First-principles data

We ran transition-state theory on PBE0-D3(BJ) on the gas-phase reaction Nb(OiPr)5 + H2O → Nb(OH)(OiPr)4 + iPrOH (remark: not checked against measurements; the saddle lies below the separated products; the reactants first form a complex; the barrier from the reactants' complex may be much higher) and found that its log10 of the rate per molecule in s⁻¹ under 100 Pa of the co-reactant (200 °C) is 3.1, its log10 of the rate per molecule in s⁻¹ under 100 Pa of the co-reactant (300 °C) is 2.8 and its log10 of the rate per molecule in s⁻¹ under 100 Pa of the co-reactant (400 °C) is 2.6.
We ran ωB97X-D3(BJ) on gaseous CoF⁻ (quartet, anion of: cobalt monofluoride) and found that its Co-F distance is 1.849 Å.
We ran HSE06//r2SCAN+rVV10 on amorphous HfO2 with 6.7 OH per nm², after replacing 0.8 OH per nm² by F (1.20 nm² cell) (remark: one patch of a glass that a learned potential made) and found that its shift of the vacuum level from the unmodified surface (against the potential deep in the slab) is 0.30 eV.
We ran LAK on r2SCAN geometries on an O atom (bonded to 2 In and 2 Zn; 2.84 Å from the defect) at interstitial H (charge -1; as H on metal; nearest metals In at 1.8 Å, Zn at 2.3 Å, Zn at 2.6 Å, Zn at 2.7 Å and In at 3.2 Å) in amorphous indium-zinc oxide (1:1 In:Zn) (remark: such values missed their lab check; a learned potential made the glass; usually not the lowest form at this charge) and found that its quadrupole coupling C_Q of ¹⁷O is -2.38 MHz.
We ran r2SCAN+rVV10 on the reaction Si-O + HF → Si-F + H-O of one molecule with one Si-O bond in amorphous Si-O-C network in which 9% of the atoms are C and none are H (model stoichiometry Si42C10O64) (at one 1.68 Å bond selected for a low product energy, attacked Si coordinated by 3 O and 1 C, leaving O by 2 Si, Si–O–Si angle 125°) (remark: barely checked against measurements; the glass is a bond-switching model; probably about 0.2 eV too low, to judge by coupled cluster on molecules) and found that its transition-state energy (relative to the free gas and the empty glass) is 0.01 eV and its activation barrier (from the molecule's lowest state beside the bond) is 0.45 eV.
We ran r2SCAN+rVV10 on Pca2₁ ZrO2 with 6.25% Y on cation sites, compensated by vacancies on 1.56% of O sites ((001) layer biaxially strained by -2%, one Zr30Y2O63 quasirandom cell, no configurational averaging) and found that its density is 6.103 g/cm³ and its effective polar phonon frequency is 313 cm-1.
When gaseous ZrF4(AsH3) (name: (arsine)tetrafluorozirconium) is calculated with ωB97M-V//ωB97X-D3(BJ), the Zr 4d share of the extra electron's orbital in the relaxed anion is 42 %, the H 1s share of the extra electron's orbital in the relaxed anion is 18 %, the As 4p share of the extra electron's orbital in the relaxed anion is 11 %, the Zr 5s share of the extra electron's orbital in the relaxed anion is 8 %, the F 2p share of the extra electron's orbital in the relaxed anion is 6 % and the share of the extra electron's orbital in the relaxed anion that lies outside the free atoms' occupied shells is 12 %.
We ran RPBE//r2SCAN+rVV10 on the reaction O-H* + BCl3 → O-BCl2* + HCl (first ligand exchange) on hydroxylated monoclinic ZrO2(-111) surface with a bridging OH density of 4.5 nm⁻² (1.33 nm² slab cell) (remark: r2SCAN+rVV10 missed its lab check on barriers) and found that its activation barrier (from the adsorbed state) is 1.26 eV, its transition-state energy (relative to the separated reactants) is 0.19 eV and its reverse barrier (from an intermediate) is 1.69 eV.
We ran transition-state theory on optB88-vdW//r2SCAN+rVV10 (no better than guessing on published processes) on the initial uptake of tetrakis(dimethylamido)hafnium after the inhibitor butanal (100 Pa; a layer with a one-molecule gap in each cell wherever it stays) on W(110) (bare) versus β-phase Si3N4(0001) terminated by OH at 6.0 per nm² and NH at 6.0 per nm² (precursor partial pressure 10 Pa) (remark: r2SCAN+rVV10 missed its lab check on sticking probabilities; first steps on ideal surfaces, not a film's selectivity; the limits are for a further step that takes 1 s or no time; the slab has a lower form; this approach missed its lab check on selectivity; uptake on W(110) may be too high) and found that its lower limit of log10 of the uptake rate on W(110) over that on hydroxylated Si3N4 (150 °C) is -5.0, its lower limit of log10 of the uptake rate on W(110) over that on hydroxylated Si3N4 (250 °C) is -6.1, its lower limit of log10 of the uptake rate on W(110) over that on hydroxylated Si3N4 (350 °C) is -6.8, its upper limit of log10 of the uptake rate on W(110) over that on hydroxylated Si3N4 (150 °C) is -2.7, its upper limit of log10 of the uptake rate on W(110) over that on hydroxylated Si3N4 (250 °C) is -4.3 and its upper limit of log10 of the uptake rate on W(110) over that on hydroxylated Si3N4 (350 °C) is -5.3.
When polar orthorhombic (Pca21) ZrO2 with Ti on 6.25% of the cation sites ((111) film at -1% biaxial strain, one quasi-random Zr30Ti2O64 cell, lowest unconstrained path found for polarization reversal in 32 formula units) is calculated with HSE06 on r2SCAN+rVV10 geometries, the calculated band gap (at the transition state) is 4.97 eV.
We ran DFT-r2SCAN on an H atom (neighbours Ga at 1.53 Å (which has 3 O), In at 2.27 Å (5 O); nearest O at 2.14 and 2.58 Å) at interstitial H (charge -1; as H on metal; nearest metals Ga at 1.5 Å, In at 2.3 Å, In at 2.5 Å, In at 3.3 Å and Ga at 3.4 Å) in amorphous indium-gallium oxide (3:1 In:Ga) (remark: such values missed their lab check, which had only other elements; a learned potential made the glass; usually not the lowest form at this charge; includes a lasting rearrangement of the glass) and found that its quadrupole coupling C_Q of ²H is 0.085 MHz and its field-gradient asymmetry η is 0.27.
When a Zn atom (neighbours O at 1.98, 2.03 and 2.09 Å; H at 1.71 Å; nearest metal Zn at 3.02 Å; 1.71 Å from the defect) at an O vacancy holding one H (charge -1; as H on metal; the missing O was bonded to 1 In, 1 Ga and 1 Zn; nearest metals Zn at 1.8 Å, In at 2.4 Å, Ga at 2.8 Å, In at 2.9 Å and Zn at 3.0 Å) in low-density a-InGaZnO4 (ρ = 5.53 g/cm³) is calculated with DFT-r2SCAN (remark: not checked against measurements; a learned potential made the glass; metals trap two of the electrons, and in HSE06 such forms are almost never as stable as charge +1; includes a lasting rearrangement of the glass; without the cell's charged background, about 0.2 eV higher per unit of positive charge; with the core hole its sign may differ), the initial-state Zn 1s binding-energy shift (relative to its element's mean in the defect-free film) is 0.74 eV and the initial-state Zn 1s binding-energy shift (relative to the same atom without the defect) is 0.46 eV.
When the transition state in the aqueous cleavage of the Hf-O bond of HfF3-OSi(OH)3 (a cluster model of a silicate of Hf) by acid hydrolysis with H3O⁺ (3 further explicit waters, etchant at 1 mol/L, hydrolysis; at this point: Hf-O breaks) is calculated with ωB97M-V/SMD//B3LYP-D4, the Hf-O Wiberg bond order (bond to the leaving group) is 0.12, the intrinsic atomic orbital charge on the central Hf is 1.93 e and the intrinsic atomic orbital charge on the leaving O is -0.89 e.
We ran DFT-r2SCAN on vacancy-trapped chlorine in cubic tantalum metal (Im-3m, No. 229) (chlorine uptake from gaseous Cl2 at a site bordered by 5 Ta, counting the cost of creating the vacancy) (remark: not checked against measurements) and found that its solution energy (without zero-point energy) is 1.48 eV and its solution energy (with zero-point energy) is 1.50 eV.
When tetragonal tantalum trialuminide (I4/mmm, No. 139) (D022 structure, in tension along [001], other stresses relaxed) is calculated with DFT-PBEsol (remark: not checked against measurements; in r2SCAN an instability sets in before the peak), the engineering tensile strain at the peak stress is 25 %.
When Zr substituting for Ni at the Σ9 (221)[1-10] symmetric tilt grain boundary in CsCl-type NiAl (boundary decorated with one Zr atom per 0.25 nm², elongated along its normal at 0 K with the cross-section held fixed, bicrystal cell of 56 sites, smallest width 4.0 Å, interboundary distance 14 Å) is calculated with DFT-PBEsol (remark: not checked against measurements; a lower structure of the boundary may exist; a rearranged structure's, as it gave way in part first, so it may depend much on the loading steps; usually a few % past an instability), the ideal tensile strength (the highest normal stress) is 18.8 GPa.
When a Cl atom (in Cl3MoO; bonded to Mo, and to Cu of the surface; one of 2 alike) of the adsorbed product of the step MoOCl4 → MoOCl3* + Cl* on bare Cu(111) surface (adsorbed at a surface density of 1.14 × 10¹⁴ per cm²) is calculated with r2SCAN ΔSCF on r2SCAN+rVV10 geometries (remark: its lab check passed, but had no case like this; may be in another magnetic state; the product may have lower forms), the core-level Cl 2p3/2 binding energy (from the Fermi level, calibrated to one measured line) is 198.26 eV.
When Ru(tmm)(CO)3 adsorbed on Ru(0001) (tmm: trimethylenemethane) is calculated with detailed balance with unit sticking on optB88-vdW//rev-vdW-DF2 (remark: the same calculation in rev-vdW-DF2 missed its lab check on binding energies; some starts fell apart, so it may be short-lived), the log10 of the desorption rate constant in s⁻¹ (200 °C) is -16.4, the log10 of the desorption rate constant in s⁻¹ (300 °C) is -10.3 and the log10 of the desorption rate constant in s⁻¹ (400 °C) is -6.1.
When the reaction C2H5* → H* + C2H4(g) (β-hydride elimination; the group's β H atom goes to the Si atom that bore the alkyl) at two bonded surface atoms (Si-C2H5 and C-H) on otherwise H-covered 4H-SiC(11-20) (1.07 nm² cell) is calculated with transition-state theory on HSE06-D3(BJ)//r2SCAN+rVV10 (remark: not checked against measurements), the log10 of the rate constant of crossing the barrier in s⁻¹ (1100 °C) is -3.0, the log10 of the rate constant of crossing the barrier in s⁻¹ (1350 °C) is -0.4 and the log10 of the rate constant of crossing the barrier in s⁻¹ (1600 °C) is 1.5.
When the gas-phase dissociation FeCpCl(CO)⁺ → FeCl(CO) + Cp⁺ is calculated with ωB97M-V//ωB97X-D3(BJ) (remark: not checked against measurements), the dissociation energy at 0 K is 3.30 eV.
When a pair made of a P-for-Si substitution and an interstitial H atom in β-silicon nitride (charge +1, spin 1/2, about C1 symmetry, nucleus: N with 3 Si at 1.73 to 1.74 Å, 2.41 Å from the atom with the most spin) is calculated with r2SCAN on HSE06 geometries (remark: this charge is never the stable one), the quadrupole coupling eQVzz/h of ¹⁴N is -2.21 MHz and the net spin on the atom (in its Voronoi cell) is 0.050 electrons.
When an extra Y atom in amorphous Si3N4 (Fermi level at mid-gap) is calculated with DFT-r2SCAN (remark: not checked against measurements; a learned potential made the glass; the guest binds to a flaw of the glass in some cells), the most stable charge state is 1 e.
When NiSi (Pmmn) (axes a < b < c) is calculated with r2SCAN + Boltzmann transport with electron-phonon scattering (remark: this method missed its lab check on Hall coefficients for a constant mean free path), the ordinary weak-field Hall coefficient at 295 K (negative if electron-like) (field along a) is 1.41 ×10⁻¹⁰ m³/C, the ordinary weak-field Hall coefficient at 295 K (negative if electron-like) (field along b) is -1.71 ×10⁻¹⁰ m³/C, the ordinary weak-field Hall coefficient at 295 K (negative if electron-like) (field along c) is 1.65 ×10⁻¹⁰ m³/C, the ordinary weak-field Hall coefficient at 295 K (negative if electron-like) (averaged over directions) is 0.449 ×10⁻¹⁰ m³/C and the phonon-limited Hall mobility at 295 K (from the means over directions) is 4.9 cm²/(V s).
We ran RPBE//rev-vdW-DF2 on an overlayer of H atoms on HfSi(210) (Si termination, b < c < a) (simulation cell of 1.07 nm² in the surface plane) (remark: not checked against measurements) and found that its mean formation energy per adsorbate (16.8 per nm², against H2(g)) is 0.04 eV and its mean formation energy per adsorbate (20.6 per nm², against H2(g)) is 0.10 eV.